Simulation summary

formula & space group & system & functional & formation energy [eV] \\
\hline
defect chalcopyrite zinc gallium telluride & - & neutral antisite gallium on the zinc sublattice, 35-atom cell, from the pure elements & GGA-PBE & 0.68 \\
monoclinic SnSiO$_{4}$ & P2$_{1}$ & neutral oxygen vacancy (site 2 of 4), 24-atom cell, from the pure elements & r²SCAN & 3.76 \\